Computed values

We ran r2SCAN meta-GGA on N on Ge's site next to interstitial O in diamond-cubic Ge (Fd-3m) (at the measured lattice, charge +1, Cs symmetry, local vibrational mode: the 2nd highest of 5) and found that its kinetic energy distribution (KED) fraction for the N atom in the defect is 0.85, its kinetic energy distribution (KED) fraction for the O atom in the defect is 0.07, its squared amplitude of the normalized mass-weighted eigenvector on a Ge atom 1.75 Å from the defect O is 0.04 and its tilt of the defect N atom's oscillation direction away from ⟨110⟩ is 3 degrees. We ran r2SCAN meta-GGA on the germanium–carbon complex (Ge_Ga–C_O) in β-Ga2O3 (C2/m) (charge 0, at a 3-fold site of O and a 4-fold site of Ga, C1 symmetry, local vibrational mode: the 2nd highest of 2) (remark: may lie within the host's longitudinal optical band) and found that its kinetic energy distribution (KED) fraction for the C atom in the defect is 0.88 and its squared amplitude of the normalized mass-weighted eigenvector on a Ga atom 1.89 Å from the defect C is 0.05. We ran r2SCAN meta-GGA on the lithium–silver complex (Li_i–Ag_Zn) in wurtzite ZnO (charge +1, Cs symmetry, local vibrational mode: the 4th highest of 5, mostly of atoms other than the defect's Li, in a phonon gap) and found that its squared amplitude of the normalized mass-weighted eigenvector on a Zn atom 2.43 Å from the defect Li is 0.02. We ran r2SCAN meta-GGA on the silicon–silicon complex (Si_Hf–Si_Hf) in HfSiO4 (I41/amd) (charge +2, C1 symmetry, local vibrational mode: the highest of 4 found about its light atoms, in a phonon gap) (remark: further local modes may be missing) and found that its mode kinetic energy fraction on O at 1.60 Å from the defect Si atom (higher value of 2 such neighbors) is 0.17, its kinetic energy fraction of the mode localized on a Si atom near the defect is 0.14, its mode kinetic energy fraction on one of the two defect Si atoms is 0.10, its proportion of the vibrational mode's kinetic energy carried by the other atom of the defect's Si pair is 0.09, its fraction of the mode's kinetic energy on one O atom 1.64 Å from the defect Si atom is 0.05 and its fraction of the mode's kinetic energy on one O atom 1.68 Å from the defect Si atom is 0.05. We ran r2SCAN meta-GGA on the hydrogen–titanium complex (H_i–Ti_Hf) in monoclinic HfO2 (charge 0, C1 symmetry, local vibrational mode: the 3rd highest of 3, a bend or wag of H across its bond to O) (remark: may lie within the host's longitudinal optical band) and found that its kinetic energy distribution (KED) fraction for the H atom in the defect is 0.88 and its fraction of the mode's kinetic energy on one O atom 0.98 Å from the defect H atom is 0.05. We ran r2SCAN meta-GGA on the lithium–fluorine complex (Li_Ga–F_N) in wurtzite GaN (charge 0, Cs symmetry, local vibrational mode: the 6th highest of 6, in a phonon gap) and found that its kinetic energy distribution (KED) fraction for the Li atom in the defect is 0.69, its kinetic energy distribution (KED) fraction for the F atom in the defect is 0.03 and its vibration angle of the defect's Li atom with respect to the c-axis is 68 degrees. When the carbon–boron complex (C_Si–B_Si) in 4H-SiC (P63mc) (4H polytype, charge 0, C1 symmetry, local vibrational mode: the 4th highest of 5 found about its light atoms, in a phonon gap) is calculated with r2SCAN meta-GGA (remark: further local modes may be missing), the E_kin(atom)/E_kin(mode) for C at 1.69 Å from the defect's C (higher ratio of 2 such atoms) is 0.28, the modal kinetic energy fraction (one C at 1.68 Å from the defect C) is 0.24, the kinetic energy distribution (KED) fraction for the C atom in the defect is 0.13 and the fraction of the mode's kinetic energy on a C atom 1.69 Å from the defect C (smaller fraction of 2 such atoms) is 0.07. When Nb on W's site next to P on Se's site in 2H-WSe2 (P63/mmc) (2H polytype, at the measured lattice, charge 0, Cs symmetry, local vibrational mode: the 2nd highest of 3) is calculated with r2SCAN meta-GGA, the kinetic energy distribution (KED) fraction for the P atom in the defect is 0.79, the squared amplitude of the normalized mass-weighted eigenvector on a Nb atom 2.42 Å from the defect P is 0.10, the squared amplitude of the normalized mass-weighted eigenvector on a W atom 2.37 Å from the defect P is 0.08 and the vibration angle of the defect's P atom with respect to the c-axis is 43 degrees. When interstitial B in BN (F-43m) (charge -1, Cs but nearly C2v symmetry, local vibrational mode: the highest of 3, mainly a stretch of N-B) is calculated with r2SCAN meta-GGA, the kinetic energy distribution (KED) fraction for the B atom in the defect is 0.51, the fraction of the mode's kinetic energy on one N atom 1.32 Å from the defect B atom is 0.45 and the tilt of the defect B atom's oscillation direction away from ⟨100⟩ is 3 degrees. We ran r2SCAN meta-GGA on interstitial F next to interstitial H in CaF2 (Fm-3m) (charge 0, C3v symmetry, local vibrational mode: the 3rd highest of 4) and found that its squared amplitude of the normalized mass-weighted eigenvector on one F atom at a distance of 2.32 Å from the defect F is 0.46, its kinetic energy distribution (KED) fraction for the F atom in the defect is 0.34, its squared mass-weighted eigenvector weight on an F at 2.47 Å from the defect's F, largest of the 3 F atoms at that distance is 0.03, its fraction of the mode's kinetic energy on the 2nd-highest of the 3 F atoms 2.47 Å from the defect's F is 0.03, its squared mass-weighted eigenvector weight on an F at 2.47 Å from the defect's F, 3rd largest of the 3 F atoms at that distance is 0.03 and its kinetic energy distribution (KED) fraction for the H atom in the defect is 0.02. When the vacancy–carbon complex (V_As–C_As) in cubic AlAs (charge 0, Cs symmetry, local vibrational mode: the 3rd highest of 11 found about its light atoms, mainly a stretch of Al-C) is calculated with r2SCAN meta-GGA (remark: the defect has a further local mode, which wasn't calculated), the kinetic energy distribution (KED) fraction for the C atom in the defect is 0.82, the kinetic energy distribution (KED) fraction for the most strongly contributing of 3 Al atoms located 2.04 Å from the defect C is 0.11, the fraction of the mode's kinetic energy on one Al atom 1.96 Å from the defect C atom is 0.02, the proportion of the vibrational mode's kinetic energy carried by an Al neighbour 2.04 Å away from the C of the defect (2nd greatest share of 3 such neighbours) is 0.02, the kinetic energy distribution (KED) fraction for the 3rd most contributing of 3 Al atoms located 2.04 Å from the defect C is 0.02 and the tilt of the defect C atom's oscillation direction away from ⟨111⟩ is 4 degrees. We ran r2SCAN meta-GGA on the hydrogen–vacancy complex (H_i–V_Be) in bromellite (BeO) (charge -1, Cs symmetry, local vibrational mode: the highest of 3, mainly a stretch of O-H) and found that its kinetic energy distribution (KED) fraction for the H atom in the defect is 0.94, its fraction of the mode's kinetic energy on one O atom 1.00 Å from the defect H atom is 0.06 and its vibration angle of the defect's H atom with respect to the c-axis is 71 degrees. When the oxygen–fluorine complex (O_S–F_S) in 2H-MoS2 (P63/mmc) (2H polytype, at the measured lattice, charge -1, Cs symmetry, local vibrational mode: the 3rd highest of 4) is calculated with r2SCAN meta-GGA (remark: may lie within the host's longitudinal optical band), the kinetic energy distribution (KED) fraction for the O atom in the defect is 0.88, the squared amplitude of the normalized mass-weighted eigenvector on a Mo atom 1.99 Å from the defect O is 0.03, the kinetic energy distribution (KED) fraction for the F atom in the defect is 0.03, the squared amplitude of the normalized mass-weighted eigenvector on a Mo atom 2.06 Å from the defect O is 0.03, the squared amplitude of the normalized mass-weighted eigenvector on a Mo atom 2.07 Å from the defect O is 0.02 and the vibration angle of the defect's O atom with respect to the c-axis is 74 degrees. When Ge on Y's site next to interstitial O in cubic Y2O3 (Ia-3) (charge +1, C1 symmetry, local vibrational mode: the only one found about its light atoms, mainly a stretch of O-O) is calculated with r2SCAN meta-GGA, the squared amplitude of the normalized mass-weighted eigenvector on one O atom at a distance of 1.47 Å from the defect O is 0.53, the kinetic energy distribution (KED) fraction for the O atom in the defect is 0.46 and the tilt of the defect O atom's oscillation direction away from ⟨110⟩ is 7 degrees. We ran r2SCAN meta-GGA on the vacancy–phosphorus complex (V_Te–P_Te) in zinc-blende ZnTe (charge +1, Cs symmetry, local vibrational mode: the 4th highest of 4, mostly of atoms other than the defect's P) and found that its kinetic energy fraction of the mode localized on the larger contributor of the 2 Zn neighbors at 2.32 Å from the defect P is 0.20, its mode KE fraction on one Zn at 2.32 Å from defect P (lower of 2 values) is 0.20, its squared amplitude of the normalized mass-weighted eigenvector on a Zn atom 2.27 Å from the defect P is 0.20, its squared amplitude of the normalized mass-weighted eigenvector on a Zn atom 2.34 Å from the defect P is 0.14 and its kinetic energy fraction of the mode localized on a Zn atom near the defect is 0.02. When the phosphorus–phosphorus complex (P_In–P_In) in zinc-blende InP (charge +2, Cs symmetry, local vibrational mode: the 9th highest of 12 found about its light atoms, in a phonon gap) is calculated with r2SCAN meta-GGA (remark: the defect has a further local mode, which wasn't calculated; further local modes may be missing; may depend on the cell's size and k-points), the kinetic-energy share of the mode on the defect's P lying farther from its nearest P neighbour is 0.21, the modal kinetic energy fraction (one P at 2.23 Å from the defect P) is 0.15, the E_kin(atom)/E_kin(mode) for P at 2.25 Å from the defect's P (higher ratio of 2 such atoms) is 0.12, the fraction of the mode's kinetic energy on a P atom 2.25 Å from the defect P (smaller fraction of 2 such atoms) is 0.10, the fraction of the mode's kinetic energy on the defect P whose nearest-P distance is the shorter is 0.07 and the kinetic energy fraction of the mode localized on an In atom near the defect is 0.06. When the hydrogen–zirconium complex (H_i–Zr_La) in hexagonal La2O3 (charge +2, C1 symmetry, local vibrational mode: the 3rd highest of 3 found about its light atoms, a bend or wag of H across its bond to O) is calculated with r2SCAN meta-GGA (remark: the structure may be metastable in r2SCAN; further local modes may be missing), the kinetic energy distribution (KED) fraction for the H atom in the defect is 0.96, the fraction of the mode's kinetic energy on one O atom 0.99 Å from the defect H atom is 0.02 and the vibration angle of the defect's H atom with respect to the c-axis is 40 degrees. When the lanthanum–carbon complex (La_Zr–C_O) in monoclinic ZrO2 (charge +3, at a 3-fold site of O, C1 symmetry, local vibrational mode: the 3rd highest of 3) is calculated with r2SCAN meta-GGA (remark: the structure may be metastable in r2SCAN), the mode kinetic energy fraction on O at 1.31 Å from the defect C atom (higher value of 2 such neighbors) is 0.42, the proportion of the vibrational mode's kinetic energy carried by an O neighbour 1.31 Å away from the C of the defect (lesser share of 2 such neighbours) is 0.41 and the kinetic energy distribution (KED) fraction for the C atom in the defect is 0.14. We ran r2SCAN meta-GGA on N on O's site next to Si on Al's site in rhombohedral LaAlO3 (R-3c) (charge +4, C1 symmetry, local vibrational mode: the highest of 5 found about its light atoms) and found that its kinetic energy distribution (KED) fraction for the Si atom in the defect is 0.36, its mode kinetic energy fraction on O at 1.60 Å from the defect Si atom (higher value of 2 such neighbors) is 0.34, its proportion of the vibrational mode's kinetic energy carried by an O neighbour 1.60 Å away from the Si of the defect (lesser share of 2 such neighbours) is 0.13, its kinetic energy distribution (KED) fraction for the N atom in the defect is 0.12 and its vibration angle of the defect's Si atom with respect to the c-axis is 52 degrees. When Hf on Al's site next to interstitial H in theta-Al2O3 (C2/m) (charge 0, Cs symmetry, local vibrational mode: the 3rd highest of 3) is calculated with r2SCAN meta-GGA, the kinetic energy distribution (KED) fraction for the H atom in the defect is 0.97. We ran r2SCAN meta-GGA on the hydrogen–carbon complex (H_i–C_As) in zinc-blende BAs (charge 0, C3v symmetry, local vibrational mode: the highest of 9, mainly a stretch of C-H) and found that its kinetic energy distribution (KED) fraction for the H atom in the defect is 0.98 and its tilt of the defect H atom's oscillation direction away from ⟨111⟩ is 0 degrees. When the silicon–aluminum complex (Si_Ge–Al_Ge) in alpha-quartz GeO2 (P3121) (charge -1, C1 symmetry, local vibrational mode: the 10th highest of 11, in a phonon gap) is calculated with r2SCAN meta-GGA, the kinetic energy distribution (KED) fraction for the most strongly contributing of 3 O atoms located 1.64 Å from the defect Si is 0.24, the proportion of the vibrational mode's kinetic energy carried by an O neighbour 1.64 Å away from the Si of the defect (2nd greatest share of 3 such neighbours) is 0.23, the fraction of the mode's kinetic energy on one O atom 1.59 Å from the defect Si atom is 0.13, the kinetic energy distribution (KED) fraction for the Si atom in the defect is 0.13, the fraction of the mode's kinetic energy on a nearby Ge atom (larger contribution of 2 such atoms) is 0.03 and the kinetic energy distribution (KED) fraction for the 3rd most contributing of 3 O atoms located 1.64 Å from the defect Si is 0.03. When the nitrogen–magnesium complex (N_O–Mg_Hf) in HfZrO4 (Pc) (polar orthorhombic phase, Hf and Zr in alternate (001) planes, charge +3, at a 3-fold site of O, C1 symmetry, local vibrational mode: the 2nd highest of 3, an asymmetric O-N-O stretch) is calculated with r2SCAN meta-GGA, the kinetic energy distribution (KED) fraction for the N atom in the defect is 0.62, the fraction of the mode's kinetic energy on one O atom 1.27 Å from the defect N atom is 0.20 and the fraction of the mode's kinetic energy on one O atom 1.26 Å from the defect N atom is 0.17.